Li3CuO3 in P42/mnm, at 300 K
functional: DFT (r2SCAN)
frequency below which heat is carried in 100 nm grains (50%): 82 cm-1
frequency below which heat is carried in 100 nm grains (90%): 345 cm-1